Computed values

formula & case & theory & d(P–Sn) at the TS (bond formed) [Å] & d(Si–Cl) at the TS (bond formed) [Å] & d(P–Si) at the TS (bond cleaved) [Å] & d(Sn–Cl) at the TS (bond cleaved) [Å] & lower bound on the imaginary frequency of the transition state [1/cm] \\
\hline
Ge(001) surface with a 2×1 surface unit cell and Cl termination & reaction P(SiH3)3(g) + Cl* → P(SiH3)2* + SiH3Cl(g) (exchange with a surface group; the two bonds swap partners) at a surface Sn atom next to Ge, periodic surface cell, 2.56 nm² & r²SCAN+rVV10 & 2.55 & 2.31 & 2.48 & 3.60 & 168 \\